Computed values

Q: What does ωB97M-V/SMD//B3LYP-D4 give for the second intermediate in the aqueous cleavage of the Ge-N bond of Ge(OH)3-NH2 (a cluster model of the oxidised surface of a nitride of Ge) by HF2⁻ (3 further explicit waters, etchant at 1 mol/L, associative path; at this point: adduct)?
A: The Wiberg bond index of the Ge–N bond to the leaving group is 0.46, the IAO atomic charge at the Ge centre is 1.73 e and the IAO-derived partial atomic charge on the N being displaced is -0.74 e.

Q: What does DFT-HSE06 give for monoclinic (P21/c) HfO2 with Al on 12.5% of the cation sites and F on 6.25% of the anion sites (stress-free, one quasi-random Hf28Al4O60F4 cell) (remark: not checked against measurements)?
A: The average ion-clamped dielectric constant ε∞ is 4.04.

Q: What does LAK + Landauer transport give for the bcc Mo(110) / 7.8 O atoms per nm² / fcc Cu(111) junction (listed from the bottom up, matched at 11:14 surface cells, strained by up to 1.7%, each crystal's close-packed rows turned from the last one's by 4°) (remark: the same calculation in r2SCAN missed its lab check on sharp joins of pure metals; an idealized interface)?
A: The specific resistance is 1.39 fΩ m², the mean electron reflection probability for incidence from the lower Mo is 60.4 %, the mean electron reflection probability for incidence from the upper Cu is 60.9 % and the ballistic Landauer conductance per unit area is 0.4362 ×10¹⁵ S/m².

Task: estimate the DFT-r2SCAN result for an O atom (bonded to 2 In, 1 Ga and 1 Zn; 2.45 Å from the defect) at an O vacancy (charge +2; the missing O was bonded to 2 In and 2 Ga; nearest metals Ga at 2.0 Å, Ga at 2.3 Å, In at 2.5 Å, In at 2.5 Å and Ga at 3.0 Å) in amorphous InGaZnO4 (cooled at 3 K/ps) (remark: such values missed their lab check; a learned potential made the glass).
Answer: ¹⁷O QCC (C_Q) 2.40 MHz and EFG asymmetry parameter η 0.22

Task: estimate the PBE0-D3(BJ) result for the gas-phase reaction Ru(dmae)2 → Ru(dmae) + dmae (dmae: 2-dimethylaminoethoxo) (remark: a ground state's spin is unsure).
Answer: Ru-O bond length to the leaving ligand in the reactant 1.970 Å, Ru-N bond length to the leaving ligand in the reactant 2.128 Å, total Wiberg-Mayer bond order to the leaving ligand 0.98, q_Bader(leaving ligand) in the reactant -0.52 e and electronic dissociation energy to unrelaxed fragments 540 kJ/mol

Q: What does TASK give for N replacing O, plus added H, near the interface of an amorphous Al2O3 layer on amorphous InGaZnO4 (2.7 Å into the a-InGaZnO4 from interface 2) (remark: one site in one model; shallow levels aren't counted; includes a wider rearrangement of the stack; its depth differs with its charge)?
A: The stable charge state at the a-InGaZnO4 VBM is 4 e and the q at EF = E_CBM of amorphous InGaZnO4 is 0.00 e.

Q: What does DFT-r2SCAN give for an O atom (of a hydroxyl; neighbours Ga at 1.90 Å (which has 4 O), Ga at 1.98 Å (3 O); H at 1.003 Å; 1.0 Å from the defect) at interstitial H (charge -1; as a hydroxyl; nearest metals Ga at 2.5 Å, Ga at 2.7 Å, In at 2.8 Å, In at 3.0 Å and Ga at 3.2 Å) in amorphous In-Ga-Zn oxide (In:Ga:Zn = 2:3:1) (remark: not checked against measurements; a learned potential made the glass; it may ionize in a larger cell; metals trap two of the electrons, and in HSE06 such forms are almost never as stable as charge +1; without the cell's charged background, about 0.2 eV higher per unit of positive charge; with the core hole its sign may differ)?
A: The initial-state O 1s core-level binding energy shift relative to the O average in the defect-free film is 0.28 eV and the defect-induced initial-state shift in the O 1s binding energy of the same atom is 0.35 eV.

Task: estimate the r2SCAN ΔSCF on r2SCAN+rVV10 geometries result for an O atom (bonded to C, and to 2 Mo of the surface) of intact adsorbed acetic acid on Mo(110)-(2×1) with 0.5 ML of O in threefold hollow sites (0.89 nm⁻² coverage).
Answer: Fermi-referenced O 1s XPS binding energy calibrated to a single measured peak 532.94 eV

Q: What does HSE06 on r2SCAN geometries give for an O atom (bonded to 2 Ga and 1 Zn; 2.50 Å from the defect) at an O vacancy holding one H (charge +1; as H on metal; the missing O was bonded to 3 Ga; nearest metals Ga at 1.8 Å, Ga at 2.0 Å, Ga at 2.3 Å, Zn at 3.2 Å and Ga at 3.3 Å) in a-GaZnO (Ga:Zn = 2:1) (remark: such values missed their lab check; a learned potential made the glass)?
A: The ¹⁷O QCC (C_Q) is 5.67 MHz.

Q: What does DFT-HSE06 give for Y substitutional at the Se site of freestanding single-layer 2H-MoSe2 (remark: such sites, shapes and spins missed their lab check)?
A: The μ_spin, net, at charge +1 is 2 μ_B, the shortest Y–Mo interatomic distance at charge +1 is 2.97 Å, the Bader charge on Y (q = +1) is 1.66 e, the μ_spin, net, at charge 0 is 1 μ_B, the shortest Y–Mo interatomic distance at charge 0 is 2.85 Å and the Bader charge on Y (q = 0) is 1.58 e.

Task: estimate the ωB97M-V/SMD//B3LYP-D4 result for the first activated complex formed when an aqueous HF2⁻ ion breaks the silicon–germanium bond of the SiGe model compound SiH(GeH3)(OH)-GeH3 (3 further explicit waters, etchant at 1 mol/L, associative path; at this point: Si-F forms).
Answer: Wiberg bond index of the Si–Ge bond to the leaving group 0.91, IAO atomic charge at the Si centre 0.90 e, IAO-derived partial atomic charge on the Ge being displaced 0.15 e and Wiberg bond index of the forming Si–F bond 0.21

Task: estimate the ωB97M-V//ωB97X-D3(BJ) result for the gas-phase dissociative ionization e⁻ + SnEtCl2 → SnEtCl + Cl⁺ + 2 e⁻ (remark: not checked against measurements).
Answer: thermochemical threshold at 0 K 15.61 eV

Q: What does B2GP-PLYP-D3(BJ)//ωB97X-D3(BJ) give for the gas-phase dissociative ionization e⁻ + Sn(hmds)2 → Sn(hmds) + hmds⁺ (rearranged) + 2 e⁻ (hmds: bis(trimethylsilyl)amido) (remark: not checked against measurements)?
A: The thermochemical threshold at 0 K is 9.06 eV.

Task: estimate the ωB97M-V//ωB97X-D3(BJ) result for the gas-phase dissociation BMe2Br⁺ → BMeBr⁺ + CH3 (remark: not checked against measurements).
Answer: dissociation energy (T = 0 K) 1.01 eV

Task: estimate the ωB97M-V/SMD//B3LYP-D4 result for Al-N cleavage by OH⁻(aq) in a model of AlN in alkali (cluster: [Al(OH)3-NH2]⁻) (1 M etchant, +3 explicit H2O, hydrolytic cleavage) (remark: this method missed its lab check; continuum solvation is poor at so high a charge; the metal has fewer neighbors than in many solids, so may react far more easily than its film; the metal may hold too few waters; ωB97M-V's barriers on metals are below measured ones).
Answer: gas-phase electronic energy component of the Gibbs free energy of activation at 25 °C 87.0 kJ/mol, continuum solvation contribution to the Gibbs energy of activation at 25 °C -76.5 kJ/mol, ΔZPE‡ at 25 °C -3.9 kJ/mol, thermal enthalpy contribution to the Gibbs free energy of activation at 25 °C -0.2 kJ/mol and entropic component of the activation free energy (−TΔS, 25 °C) 0.0 kJ/mol

Task: estimate the scalar-relativistic PBE0 result for a free pair of neutral carbon and germanium atoms (energy: CM frame, scattering: classical, potential: repulsive part, state: lowest found) (remark: not checked against measurements).
Answer: MTCS at 100 eV 2.15 Å², MTCS at 300 eV 1.18 Å², MTCS at 1000 eV 0.558 Å² and MTCS at 3000 eV 0.234 Å²

Task: estimate the r2SCAN + Landauer transport result for the bcc Mo(110) / MnP-type PdSi(010) junction (stacking from bottom to top, 15:3 coincidence cell, strain ≤ 2.6%, close-packed rows rotated by 2° from one crystal to the next) (remark: this method missed its lab check on sharp joins of pure metals; an idealized interface; may not be converged).
Answer: specific resistance 2.54 fΩ m², mean electron reflection probability for incidence from the lower Mo 78.5 %, R̄ for electrons incident from the upper PdSi 50.0 % and ballistic Landauer conductance per unit area 0.2528 ×10¹⁵ S/m²

Task: estimate the r2SCAN+rVV10 result for the reaction [C6H4S]H* + RuO4 → [C6H4S]ORuO2(OH)* at a full inhibitor layer of benzenethiol (bound by PhSH → C6H5S* + ½ H2; 5.4 per nm²) on bare (111) face of copper (1.48 nm² periodic slab model).
Answer: length of the reacting H–O bond in the transition-state structure 1.51 Å, length of the reacting C–O bond in the transition-state structure 1.77 Å and length of the reacting C–H bond in the transition-state structure 1.17 Å

Q: What does ωB97X-D3(BJ) give for the reactant complex of the gas-phase reaction Ru(cyclo[CHCHCHCHN])(EtCp) + Si(OH)(OSiH3)3 → Ru(EtCp)(OH) + Si(OSiH3)3(cyclo[NCHCHCHCH]) (singlet; second reactant: a molecular model of a lone silanol; surface modeled: silica)?
A: The relative entropy at 298 K and 1 bar (vs. separated reactants) is -206.7 J/(mol K) and the q_Hirshfeld (first reactant fragment) is 0.15 e.

Q: What does LAK + Landauer transport give for the B interstitial at the (101) twin boundary of MnP-type NiSi (solute coverage of 0.99 nm⁻²) (remark: the same calculation in r2SCAN missed its lab check on pure metals' clean boundaries; a lower structure may exist; may not be converged)?
A: The solute-induced increase in specific grain boundary resistance is -0.22 fΩ m², the specific resistance is 1.53 fΩ m², the R̄ is 48.6 % and the ballistic Landauer conductance per unit area is 0.3176 ×10¹⁵ S/m².

Q: What does DFT-r2SCAN give for HfO2:La,Nb (6.25 and 6.25 cat%, respectively) in the monoclinic P21/c phase (lattice-matched to the polar phase's (001) plane under +2% biaxial strain, own minimum-energy orientation, cation disorder from a single Hf28La2Nb2O64 SQS) (remark: not checked against measurements)?
A: The one third of the trace of the static dielectric tensor at fixed strain is 20.5, the clamped out-of-plane static permittivity, with the long and twofold axes both in the film plane is 23.8, the average ion-clamped dielectric constant ε∞ is 4.64, the lowest principal low-frequency permittivity at constant strain, electronic plus ionic is 16.3, the intermediate principal static dielectric constant (strain-clamped) is 20.5 and the largest principal low-frequency dielectric constant, clamped (fixed strain) is 24.8.

Q: What does rev-vdW-DF2 give for an ordered monolayer of the alcohol C4H10O (R-OH → RO* + ½ H2, R = butyl) on Co(0001) (clean surface) (3.81 molecules/nm², 1 per cell) (remark: this kind of calculation missed its lab check; such changes were mostly too negative)?
A: The ΔΦ is -1.86 eV.

Task: estimate the ωB97M(2)//PBE0-D3(BJ) result for the gas-phase reaction SnCl3(OEt) → SnCl3(OH) + C2H4 (remark: not checked against measurements).
Answer: ΔrH(298 K) 61.0 kJ/mol

Q: What does DFT-r2SCAN give for an O atom (bonded to 3 In and 1 Zn; 2.81 Å from the defect) at interstitial H (charge +1; as a hydroxyl; nearest metals Zn at 2.3 Å, In at 2.6 Å, In at 2.6 Å, Zn at 2.6 Å and In at 3.0 Å) in amorphous 4:2:3 indium-gallium-zinc oxide (remark: not checked against measurements; a learned potential made the glass; the structure isn't a minimum in HSE06; includes a lasting rearrangement of the glass; without the cell's charged background, about 0.2 eV higher per unit of positive charge; with the core hole its sign may differ)?
A: The initial-state O 1s core-level binding energy shift relative to the O average in the defect-free film is -0.15 eV and the defect-induced initial-state shift in the O 1s binding energy of the same atom is 0.08 eV.